Computed values

Cu6Au5In (Cmmm) was studied in DFT-r2SCAN, where its intraband plasma frequency equals 7.59 eV, its rms band velocity at the Fermi level equals 10.7 ×10⁵ m/s, its ρ$_{0}$ × λ equals 9.40 ×10⁻¹⁶ Ω m², its plasma frequency along the direction where it is lowest equals 7.35 eV, its plasma frequency along the direction where it is highest equals 7.72 eV and its ρλ product along the best axis equals 9.05 ×10⁻¹⁶ Ω m². Within r2SCAN+U+rVV10, ordered VBr$_{2.5}$Cl$_{0.5}$ (P1, #1) is found to have an avg. Bader vol. (V) of 9.9 Å³, an avg. Bader vol. (Br) of 34.4 Å³ and an avg. Bader vol. (Cl) of 29.9 Å³. Hf$_{2}$FePdBi$_{2}$ (I-42d, #122) was studied in DFT-r2SCAN, where its elastic stiffness constant C$_{11}$ equals 209 GPa, its elastic stiffness constant C$_{12}$ equals 89.7 GPa, its elastic stiffness constant C$_{13}$ equals 84.6 GPa, its elastic stiffness constant C$_{33}$ equals 219 GPa, its elastic stiffness constant C$_{44}$ equals 53.9 GPa and its elastic stiffness constant C$_{66}$ equals 47.3 GPa. Within DFT-r2SCAN, AgCuSbS$_{4}$ (Imma, #74) is found to have a first-neighbor distance r(Cu–S) of 2.34 angstrom, a first-neighbor distance r(Ag–S) of 2.44 angstrom and a first-neighbor distance r(Sb–S) of 2.55 angstrom. Within DFT-r2SCAN, Sr$_{3}$Ca$_{12}$Y (P4/mmm, #123) (remark: metallic, and in good metals electrons carry most of the heat) is found to have a Pugh's ratio B/G of 2.14, a speed of longitudinal sound waves of 3.81 km/s, a transverse acoustic velocity of 2.04 km/s, an average speed of sound of 2.28 km/s, a θ$_{Debye}$ of 191 K and a minimal lattice thermal conductivity (k$_{min}$) of 0.35 W/(m K). Within DFT-HSE06, K2WF7 (C2/c) is found to have a calculated minimum direct band gap of 1.96 eV. PdPt$_{5}$ (P4/mmm, #123) was studied in DFT-r2SCAN, where its DOS at the Fermi level (SOC included) equals 1.68 per eV per atom. Within DFT-r2SCAN, FePd$_{2}$Pt (P4/mmm, #123) is found to have an ε$_{1}$ at 633 nm of -11 and an imaginary dielectric function ε$_{2}$(633 nm) of 34. Within DFT-r2SCAN, YIrSi (P4/nmm, #129) is found to have an average Y Bader charge of 1.57 e, an average Ir Bader charge of -1.49 e and an average Si Bader charge of -0.08 e. Within DFT-r2SCAN, YAuZn (P6$_{3}$/mmc, #194) is found to have an avg. Bader vol. (Y) of 15.5 Å³, an avg. Bader vol. (Au) of 28.8 Å³ and an avg. Bader vol. (Zn) of 17.3 Å³. Ba3AgAu (P-1) was studied in DFT-r2SCAN, where its per-atom electron population of the occupied Ba(5p) states equals 6.0, its occupied Ba 5p band center relative to the Fermi level equals -14.59 eV, its per-atom electron population of the occupied Ag(4d) states equals 9.9, its occupied Ag 4d band center relative to the Fermi level equals -5.06 eV, its per-atom electron population of the occupied Au(5d) states equals 9.8 and its occupied Au 5d band center relative to the Fermi level equals -4.64 eV. Ca$_{3}$Ru$_{4}$Sn$_{4}$ (I-43m, #217) was studied in DFT-r2SCAN, where its EFG tensor eigenvalue V$_{zz}$ for Ca equals -4.94 ×10²¹ V/m², its η$_{Q}$(Ca) equals 0.00, its magnitude of e²qQ/h at the Ca site equals 4.87 MHz, its highest Ca NQR frequency equals 1.04 MHz, its EFG tensor eigenvalue V$_{zz}$ for Ru equals -3.82 ×10²¹ V/m² and its η$_{Q}$(Ru) equals 0.00. HfPdCuSi$_{2}$ (I-4m2, #119) was studied in DFT-r2SCAN, where its wavelength at the reflectance minimum equals 700 nm and its reflectance at the dip equals 46 %. cubic barium stannate (Pm-3m, #221) was studied in DFT-r2SCAN, where its CBM effective mass equals 0.20 m_e. As measured, BaSnO3 (cubic perovskite, Pm-3m) has an electron mass of 0.36 m_e (film, 7.6e+20 carriers per cm³, degenerate n-type, raised by nonparabolicity). cobalt(II) phosphide (P-4m2, #115) was studied in DFT-r2SCAN, where its imaginary part of the interband dielectric function at 3 eV equals 15 and its imaginary part of the interband dielectric function at 5 eV equals 9.8. Within r2SCAN+rVV10, Tl$_{4}$YNp$_{3}$Se$_{8}$ (R-3m, #166) is found to have a size of the spin moment per neptunium atom with spin-orbit interaction included of 3.58 μB and a spin contribution to the total magnetic moment with SOC of 11.63 μB per formula unit. Within r2SCAN+rVV10, NH4CdCl3-type rubidium tin iodide is found to have an occupied I 5p band center relative to the valence band maximum of -2.03 eV. RbMg$_{2}$Cd$_{2}$Sb$_{3}$ (Pmmm, #47) was studied in r2SCAN+rVV10, where its mean atomic volume equals 30.7 A^3/atom. Within r2SCAN+rVV10, Ag$_{2}$MgSbS$_{4}$ (I-4, #82) is found to have an occupied S 3p band center relative to the Fermi level of -3.64 eV. Within DFT-r2SCAN, MgPd$_{8}$P$_{2}$ (C2/m, #12) is found to have a per-atom electron population of the occupied Pd(4d) states of 9.3, an occupied Pd 4d band center relative to the Fermi level of -3.08 eV, a per-atom electron population of the occupied P(3p) states of 3.4 and an occupied P 3p band center relative to the Fermi level of -5.52 eV. C$_{11}$H$_{10}$O$_{5}$ (P2$_{1}$, #4) was studied in r2SCAN+rVV10 shifted to the HSE06 gap, where its n$_{∞}$ equals 1.77, its optical permittivity ε$_{opt}$ equals 3.14, its optical constant n at 589 nm equals 1.82, its long-wavelength refractive-index anisotropy equals 0.438, its birefringence at a wavelength of 589 nm equals 0.509 and its V-number equals 19. Within DFT-r2SCAN, Ca$_{3}$MnN$_{4}$ (Pmn2$_{1}$, #31) is found to have a first-neighbor distance r(Mn–N) of 1.70 angstrom and a first-neighbor distance r(Ca–N) of 2.20 angstrom. Ca$_{3}$Co$_{4}$P$_{4}$ (I-43m, #217) was studied in DFT-r2SCAN, where its imaginary part of the interband dielectric function at 0.5 eV equals 14, its imaginary part of the interband dielectric function at 0.75 eV equals 22, its imaginary part of the interband dielectric function at 1 eV equals 28, its imaginary part of the interband dielectric function at 1.25 eV equals 27, its imaginary part of the interband dielectric function at 1.5 eV equals 29 and its imaginary part of the interband dielectric function at 2 eV equals 17. Within DFT-r2SCAN, Sc$_{2}$RuCu$_{2}$ (I4/mmm, #139) is found to have a Fermi-level density of states of 0.41 per eV per atom.